Computed values

[r2SCAN+rVV10] hydrogenated amorphous silicon nitride (a-SiN:H, 20 at.% H, Si44N62H26 supercell), one NH3 molecule, in the ring of 7 Si and 7 N atoms forming one cell's bottleneck, centred 1.45 Å from the nearest atom of the undisturbed network, closest approach 1.67 Å (H to H) (remark: not checked against measurements; the glass is a bond-switching model; bonds of the glass change; for the intact gas, which may also react with the glass; a lower path may be missing): permeation activation energy EP (maximum along the most favorable pathway through the glass, measured from the free gas) = 2.59 eV, ZPE correction to the permeation barrier = 0.15 eV